DFT results

1. brookite TiO2 with 1 Ce for Ti in 16 formula units, stress-free: LDA (remark: the same calculation in r2SCAN+rVV10 missed its lab check; the rutile cell can't hold a distortion that may lower it; these methods wrongly put other TiO2 phases below rutile; the brookite cell's phonons weren't tested) total energy referenced to the rutile polymorph -43.3 meV per formula unit
2. phosphorus-doped TiO2 (anatase) with titanium vacancies (Ti sites per 12 f.u.: 4 substituted, 1 empty), most favorable arrangement found, no external stress: LDA (remark: the same calculation in r2SCAN+rVV10 missed its lab check; the rutile cell is partly reconstructed; the anatase cell is partly reconstructed; these methods wrongly put other TiO2 phases below rutile) total energy referenced to the rutile polymorph 89.6 meV per formula unit
3. substitutionally doped TiO2 (α-PbO2 prototype, 16 formula units) with Ga occupying 1 of the Ti sites and Cl occupying 1 of the O sites, most favorable arrangement found, no external stress: GGA-PBEsol (remark: the same calculation in r2SCAN+rVV10 missed its lab check; the rutile cell can't hold a distortion that may lower it; these methods wrongly put other TiO2 phases below rutile; the α-PbO2-type cell's phonons weren't tested) total energy referenced to the rutile polymorph -1.0 meV per formula unit
4. α-PbO2-structured TiO2 with 2 Y_Ti and 1 Mo_Ti substitutions in 16 formula units, most favorable arrangement found, no external stress: GGA-PBEsol (remark: the same calculation in r2SCAN+rVV10 missed its lab check; the rutile cell is partly reconstructed; the rutile cell can't hold a distortion that may lower it; the α-PbO2-type cell is partly reconstructed; these methods wrongly put other TiO2 phases below rutile; the α-PbO2-type cell's phonons weren't tested) total energy referenced to the rutile polymorph -74.2 meV per formula unit
5. anatase TiO2 with 1 In for Ti and 1 interstitial Li in 16 formula units, lowest arrangement found, stress-free: GGA-PBEsol (remark: the same calculation in r2SCAN+rVV10 missed its lab check; the rutile cell can't hold a distortion that may lower it; these methods wrongly put other TiO2 phases below rutile) total energy referenced to the rutile polymorph -57.3 meV per formula unit
6. α-PbO2-type TiO2 supercell (16 formula units) containing 2 In on the Ti sublattice and 1 oxygen vacancy, most favorable arrangement found, no external stress: HSE06 on r²SCAN+rVV10 geometries (remark: the same calculation in r2SCAN+rVV10 missed its lab check; the rutile cell can't hold a distortion that may lower it; these methods wrongly put other TiO2 phases below rutile; the α-PbO2-type cell's phonons weren't tested) total energy referenced to the rutile polymorph 15.9 meV per formula unit
7. α-PbO2-type TiO2 with 2 W for Ti and 1 Ti vacancy in 16 formula units, most favorable arrangement found, no external stress: GGA-PBEsol (remark: the same calculation in r2SCAN+rVV10 missed its lab check; these methods wrongly put other TiO2 phases below rutile; the α-PbO2-type cell's phonons weren't tested) total energy referenced to the rutile polymorph 7.8 meV per formula unit
8. α-PbO2-structured TiO2 with 1 Ga_Ti and 1 Sb_Ti substitutions in 16 formula units, most favorable arrangement found, no external stress: LDA (remark: the same calculation in r2SCAN+rVV10 missed its lab check; these methods wrongly put other TiO2 phases below rutile; the α-PbO2-type cell's phonons weren't tested) total energy referenced to the rutile polymorph -17.3 meV per formula unit